Calculated properties

[HSE06 ΔSCF on r2SCAN+rVV10 geometries] amorphous SiO₂ surface at a coverage of 4.1 OH per nm², C atom (in C7H20NSi, which has no bond to the surface; bonded to 3 H and Si; one of 3 alike) of reacted SiMe3(NEt2) (turned into C7H20NSi (with H from the slab, with no bond to the surface)), surface coverage 0.69 nm⁻² (remark: not checked against measurements; one small patch, and a learned potential made the glass; the surface is metastable, as it has a lower form; other products may be lower): core-level C 1s binding-energy shift (relative to C bonded to 3 H and Si in gaseous SiMe3(NEt2)) = 0.55 eV
[r2SCAN ΔSCF on r2SCAN+rVV10 geometries] hydroxylated α-Al₂O₃(0001) surface with 15.3 bridging OH groups per nm², C atom (in a molecule with no bond to the surface; bonded to O and 2 C; one of 2 alike) of intact adsorbed acetylacetone (enol), surface coverage 0.73 nm⁻² (remark: not checked against measurements; less sure, as electrons probably drifted into a level that the hole pulls down): core-level C 1s binding-energy shift (relative to C bonded to O and 2 C in gaseous Hacac, 1.25, 1.43 and 1.50 Å from its heavy neighbours) = -0.91 eV, final-state (screening) part of the C 1s shift (relative to C bonded to O and 2 C in gaseous Hacac, 1.25, 1.43 and 1.50 Å from its heavy neighbours) = -1.02 eV
[r2SCAN ΔSCF on r2SCAN+rVV10 geometries] bare Ru(0001) surface, C atom (in CO; bonded to O, and to Ru of the surface) of reacted COS (split into CO (on Ru) and S (on Ru)), surface coverage 0.99 nm⁻² (remark: not checked against measurements; other products may be lower): core-level C 1s binding-energy shift (relative to C bonded to O and S in gaseous COS, after adding the adsorbate-free surface's work function) = -4.76 eV, initial-state part of the C 1s shift (relative to C bonded to O and S in gaseous COS, after adding the adsorbate-free surface's work function) = -0.96 eV, final-state (screening) part of the C 1s shift (relative to C bonded to O and S in gaseous COS, after adding the adsorbate-free surface's work function) = -3.80 eV
[PBEsol ΔSCF on r2SCAN+rVV10 geometries] bare (010) surface of NiSi (space group Pnma, b < a and b < c), C atom (in CH3In; bonded to 3 H and In) of reacted InMe3 (split into CH3In (on Ni and Si) and 2 × CH3 (on Si)), surface coverage 0.89 nm⁻² (remark: not checked against measurements; the thin slab distorts; the surface is metastable, as it has a lower form; other products may be lower): core-level C 1s binding-energy shift (relative to C bonded to 3 H and In in gaseous InMe3, after adding the adsorbate-free surface's work function) = -1.03 eV
[r2SCAN ΔSCF on r2SCAN+rVV10 geometries] bare W(110) surface, C atom (bonded to O, and to 4 W of the surface) of intact adsorbed CO, surface coverage 0.88 nm⁻² (remark: not checked against measurements): core-level C 1s binding-energy shift (relative to C bonded to O in gaseous CO, after adding the adsorbate-free surface's work function) = -6.74 eV, initial-state part of the C 1s shift (relative to C bonded to O in gaseous CO, after adding the adsorbate-free surface's work function) = 0.01 eV, final-state (screening) part of the C 1s shift (relative to C bonded to O in gaseous CO, after adding the adsorbate-free surface's work function) = -6.75 eV
[r2SCAN ΔSCF on r2SCAN+rVV10 geometries] Ir(111) slab with a p(2×2) array of O adatoms in threefold fcc positions (¼ monolayer), C atom (bonded to 2 H and 2 C; 2.5 Å above the adsorbate-free surface's top heavy atom) of intact adsorbed Ru(EtCp)2, surface coverage 0.98 nm⁻² (remark: not checked against measurements; partly dissociated, with a bond stretched by over 18%; the hole is probably overscreened in this small cell): core-level C 1s binding-energy shift (relative to C bonded to 2 H and 2 C in gaseous Ru(EtCp)2, after adding the adsorbate-free surface's work function) = 0.01 eV, final-state (screening) part of the C 1s shift (relative to C bonded to 2 H and 2 C in gaseous Ru(EtCp)2, after adding the adsorbate-free surface's work function) = -1.47 eV
[r2SCAN ΔSCF on r2SCAN+rVV10 geometries] surface-hydroxylated m-HfO₂(1̄11) (2.3 OH_t and 2.3 OH_br per nm²), C atom (in C5MoO5; bonded to O and Mo; C-O 1.14 Å, C-Mo 2.08 Å; one of 4 alike) of the adsorbed product of the step Mo(CO)6 → Mo(CO)5* + CO, surface coverage 0.76 nm⁻² (remark: not checked against measurements; the product may have lower forms): core-level C 1s binding-energy shift (relative to C bonded to O and Mo in gaseous hexacarbonylmolybdenum) = -1.22 eV, initial-state part of the C 1s shift (relative to C bonded to O and Mo in gaseous hexacarbonylmolybdenum) = -0.17 eV, final-state (screening) part of the C 1s shift (relative to C bonded to O and Mo in gaseous hexacarbonylmolybdenum) = -1.05 eV
[HSE06 ΔSCF on r2SCAN+rVV10 geometries] β-Si3N4(0001) with 6.0 F and 6.0 NH per nm², C atom (in CH3; bonded to 3 H, and to Si of the surface) of reacted AlMe2(OiPr) (split into C4H10AlFO (with F from the slab, on F) and CH3 (on Si)), surface coverage 0.67 nm⁻² (remark: not checked against measurements; other products may be lower): core-level C 1s binding-energy shift (relative to C bonded to 3 H and Al in gaseous AlMe2(OiPr)) = -0.33 eV
[r2SCAN ΔSCF on r2SCAN+rVV10 geometries] bare Mo(110) surface, C atom (bonded to H, N and 2 C; one of 2 alike) of intact adsorbed SiH3(NiPr2), surface coverage 0.89 nm⁻² (remark: not checked against measurements; at best metastable, as a reacted form is lower): core-level C 1s binding-energy shift (relative to C bonded to H, N and 2 C in gaseous SiH3(NiPr2), after adding the adsorbate-free surface's work function) = -0.96 eV, initial-state part of the C 1s shift (relative to C bonded to H, N and 2 C in gaseous SiH3(NiPr2), after adding the adsorbate-free surface's work function) = 1.32 eV, final-state (screening) part of the C 1s shift (relative to C bonded to H, N and 2 C in gaseous SiH3(NiPr2), after adding the adsorbate-free surface's work function) = -2.28 eV